{"formula": "amorphous ternary oxide containing indium and gallium in a mole ratio of 1 to 2", "case": "Ga atom (bonded to 4 O; 3.97 Å from the defect) at interstitial H (charge -1; as a hydroxyl; nearest metals Ga at 2.3 Å, Ga at 2.5 Å, In at 2.5 Å, Ga at 2.9 Å and In at 3.0 Å)", "xc": "LAK on r2SCAN geometries", "remark": "such values missed their lab check; a learned potential made the glass; metals trap two of the electrons, and in HSE06 such forms are almost never as stable as charge +1; includes a lasting rearrangement of the glass", "⁷¹Ga C_Q [MHz]": 14.4}